DFT results

| Crystal | Case | Method | Remark | Dipole potential step (upper vacuum relative to lower vacuum) [mV] |
|---|---|---|---|---|
| bilayer of WSSe (Se-W-S from the bottom) on WSe2 midway between AbA BaB and AbA CbC stacking | stacking listed bottom to top, anions in uppercase, layers strained to a common in-plane lattice constant | rev-vdW-DF2 | not checked against measurements | -708.0 |